According to r²SCAN+rVV10, the reaction Ti(NMe2)4 → Ti(NMe2)3* + NMe2* (dissociative adsorption) on bare Ag(111) surface (cell cross-section 1.15 nm² parallel to the surface) has a Bader charge on the reacting Ag atom in the transition state of -0.06 e, a Bader charge on the reacting Ti atom in the transition state of 1.93 e and a Bader charge on the reacting N atom in the transition state of -1.08 e.